Calculated properties

[LAK] LaAg₂ in #74, r2SCAN-optimized geometry with lattice parameters a < b < c: Sharvin conductance per unit area through the (001) plane = 0.468 ×10¹⁵ S/m², Sharvin conductance per unit area through the (100) plane = 0.518 ×10¹⁵ S/m², Sharvin conductance per unit area through the (010) plane = 0.440 ×10¹⁵ S/m², Sharvin conductance per unit area through the (110) plane = 0.514 ×10¹⁵ S/m², Sharvin conductance per unit area through the (101) plane = 0.514 ×10¹⁵ S/m², Sharvin conductance per unit area through the (011) plane = 0.474 ×10¹⁵ S/m²
[PBEsol] BaCuAs in #194, structure optimized with r2SCAN (remark: without dispersion, so weakly bound layers or chains may lie too far apart; it has a gap, or nearly one, in some functional, so may be no metal): Sharvin conductance per unit area through the (0001) plane = 0.0432 ×10¹⁵ S/m², Sharvin conductance per unit area through the (101̄0) plane = 0.0719 ×10¹⁵ S/m², Sharvin conductance per unit area through the (112̄0) plane = 0.0720 ×10¹⁵ S/m², Sharvin conductance per unit area through the (101̄1) plane = 0.0692 ×10¹⁵ S/m²
[LAK] HfPtAl in P-62m, r2SCAN structure: Sharvin conductance per unit area through the (0001) plane = 0.646 ×10¹⁵ S/m², Sharvin conductance per unit area through the (101̄0) plane = 0.332 ×10¹⁵ S/m², Sharvin conductance per unit area through the (112̄0) plane = 0.326 ×10¹⁵ S/m², Sharvin conductance per unit area through the (101̄1) plane = 0.590 ×10¹⁵ S/m²
[HSE06] Cr3Si-type Nb₃Rh, structure optimized with r2SCAN: Sharvin conductance per unit area through the (001) plane = 0.451 ×10¹⁵ S/m², Sharvin conductance per unit area through the (110) plane = 0.474 ×10¹⁵ S/m², Sharvin conductance per unit area through the (111) plane = 0.501 ×10¹⁵ S/m²
[PBEsol] Zr₅Ir₃ in #193, structure optimized with r2SCAN: Sharvin conductance per unit area through the (0001) plane = 0.581 ×10¹⁵ S/m², Sharvin conductance per unit area through the (101̄0) plane = 0.274 ×10¹⁵ S/m², Sharvin conductance per unit area through the (112̄0) plane = 0.274 ×10¹⁵ S/m², Sharvin conductance per unit area through the (101̄1) plane = 0.507 ×10¹⁵ S/m²
[HSE06] Sr2Pd in Pnma, r2SCAN structure, axes b < a < c: Sharvin conductance per unit area through the (111) plane = 0.197 ×10¹⁵ S/m²
[r²SCAN] YRh₃Si₂ in #74, relaxed using the r2SCAN functional, c the shortest axis and b the longest: Sharvin conductance per unit area through the (001) plane = 0.142 ×10¹⁵ S/m², Sharvin conductance per unit area through the (100) plane = 0.284 ×10¹⁵ S/m², Sharvin conductance per unit area through the (010) plane = 0.142 ×10¹⁵ S/m², Sharvin conductance per unit area through the (110) plane = 0.247 ×10¹⁵ S/m², Sharvin conductance per unit area through the (101) plane = 0.212 ×10¹⁵ S/m², Sharvin conductance per unit area through the (011) plane = 0.145 ×10¹⁵ S/m²
[r²SCAN + SOC] SrNiSi₃ in #107, structure optimized with r2SCAN: Sharvin conductance per unit area through the (001) plane = 0.347 ×10¹⁵ S/m², Sharvin conductance per unit area through the (100) plane = 0.526 ×10¹⁵ S/m², Sharvin conductance per unit area through the (110) plane = 0.536 ×10¹⁵ S/m², Sharvin conductance per unit area through the (101) plane = 0.512 ×10¹⁵ S/m², Sharvin conductance per unit area through the (111) plane = 0.528 ×10¹⁵ S/m²
[LAK] MgCu2-type SrPt₂, structure optimized with r2SCAN: Sharvin conductance per unit area through the (001) plane = 0.577 ×10¹⁵ S/m², Sharvin conductance per unit area through the (110) plane = 0.589 ×10¹⁵ S/m², Sharvin conductance per unit area through the (111) plane = 0.566 ×10¹⁵ S/m²
[HSE06] La₃TiBi₅ in #193, structure optimized with r2SCAN (remark: without dispersion, so weakly bound layers or chains may lie too far apart): Sharvin conductance per unit area through the (0001) plane = 0.293 ×10¹⁵ S/m², Sharvin conductance per unit area through the (101̄0) plane = 0.144 ×10¹⁵ S/m², Sharvin conductance per unit area through the (112̄0) plane = 0.145 ×10¹⁵ S/m², Sharvin conductance per unit area through the (101̄1) plane = 0.264 ×10¹⁵ S/m²
[r²SCAN] CsCl-type CaTl in Pm-3m, r2SCAN structure: Sharvin conductance per unit area through the (001) plane = 0.526 ×10¹⁵ S/m², Sharvin conductance per unit area through the (110) plane = 0.646 ×10¹⁵ S/m², Sharvin conductance per unit area through the (111) plane = 0.716 ×10¹⁵ S/m²
[RPBE] LiAg₂Ge in #225 (remark: not checked against measurements): Sharvin conductance per unit area through the (001) plane = 0.569 ×10¹⁵ S/m², Sharvin conductance per unit area through the (110) plane = 0.573 ×10¹⁵ S/m², Sharvin conductance per unit area through the (111) plane = 0.579 ×10¹⁵ S/m², direction-averaged specific Sharvin conductance = 0.573 ×10¹⁵ S/m²
[LAK] LaPdCd₂ in #63, relaxed using the r2SCAN functional, a the shortest axis and b the longest: Sharvin conductance per unit area through the (111) plane = 0.398 ×10¹⁵ S/m²
[LAK] ZrTi₂O in #65, relaxed using the r2SCAN functional, c the shortest axis and b the longest: Sharvin conductance per unit area through the (111) plane = 0.468 ×10¹⁵ S/m²
[r²SCAN] B33 TiNi in #63, relaxed using the r2SCAN functional, a the shortest axis and b the longest: Sharvin conductance per unit area through the (111) plane = 0.404 ×10¹⁵ S/m²
[HSE06] Zr₃NiO in #63, relaxed using the r2SCAN functional, a the shortest axis and b the longest: Sharvin conductance per unit area through the (001) plane = 0.375 ×10¹⁵ S/m², Sharvin conductance per unit area through the (100) plane = 0.463 ×10¹⁵ S/m², Sharvin conductance per unit area through the (010) plane = 0.328 ×10¹⁵ S/m², Sharvin conductance per unit area through the (110) plane = 0.450 ×10¹⁵ S/m², Sharvin conductance per unit area through the (101) plane = 0.477 ×10¹⁵ S/m², Sharvin conductance per unit area through the (011) plane = 0.393 ×10¹⁵ S/m²